DFT results

GeBi2Te4 [R3m], (0001) in-plane biaxial strain of +3%, no out-of-plane cell relaxation / rVV10 / mean distance to the nearest neighbour 3.116 Å / shortest distance from Ge to its first shell of neighbours 2.956 Å / longest distance from Ge to its first shell of neighbours 2.956 Å
WZrSi2 [Pmc21], lattice fixed to that of WTiSi2 / r2SCAN meta-GGA / mean distance to the nearest neighbour 2.465 Å / mean distance from the Zr site to its 7 nearest neighbours 2.591 Å
CSi7 [R3], +1.6% biaxial strain in the (0001) plane, other dimensions held / DFT (PBEsol) / mean distance to the nearest neighbour 2.098 Å / shortest distance from C to its first shell of neighbours 1.909 Å / longest distance from C to its first shell of neighbours 2.004 Å
ordered In0.4Ga0.6P0.4As0.6 [Imm2], [001] axis strained by -4.5%, remaining dimensions unchanged / DFT (PBEsol) / mean distance to the nearest neighbour 2.413 Å / shortest distance from Ga to its first shell of neighbours 2.363 Å / longest distance from Ga to its first shell of neighbours 2.427 Å
Sb4S3Se3 [P2/m], on the lattice of In4S3Se3 / r²SCAN+D3(BJ) / mean distance to the nearest neighbour 2.690 Å / mean distance from the Sb site to its 6 nearest neighbours 2.793 Å
Lu2CdS4 thiospinel, (001) in-plane biaxial strain of +1.6%, no out-of-plane cell relaxation / r2SCAN meta-GGA / mean distance to the nearest neighbour 2.622 Å / shortest distance from Lu to its first shell of neighbours 2.698 Å / longest distance from Lu to its first shell of neighbours 2.709 Å
ordered Hf0.5Ti0.5Ge0.5Si1.5 [C2], under +4.5% shear between [001] and [010] / DFT-LDA / mean distance to the nearest neighbour 2.566 Å / shortest distance from Si to its first shell of neighbours 2.541 Å / longest distance from Si to its first shell of neighbours 3.373 Å
B11 TiAg [P4/nmm], (110) in-plane biaxial strain of +1.6%, no out-of-plane cell relaxation / r2SCAN meta-GGA / mean distance to the nearest neighbour 2.862 Å / shortest distance from Ag to its first shell of neighbours 2.924 Å / longest distance from Ag to its first shell of neighbours 2.979 Å
InBSH4 [F-43m], lattice fixed to that of InBSF4 / DFT (PBEsol) / mean distance to the nearest neighbour 1.728 Å / mean distance from the H site to its first shell of neighbours 1.246 Å
TiMoN2 [P-6m2], lattice fixed to that of ZrMoN2 / r2SCAN meta-GGA / mean distance to the nearest neighbour 2.102 Å / mean distance from the Ti site to its 5 nearest neighbours 2.156 Å
Y2TaPO8 [Cm], lattice fixed to that of La2TaPO8 / DFT (PBE) / mean distance to the nearest neighbour 1.896 Å / mean distance from the Y site to its first shell of neighbours 2.446 Å
high-temperature tetragonal La2CuO4, (001) in-plane biaxial strain of +3%, no out-of-plane cell relaxation / DFT (PBE) / mean distance to the nearest neighbour 2.152 Å / shortest distance from Cu to its first shell of neighbours 1.967 Å / longest distance from Cu to its first shell of neighbours 1.967 Å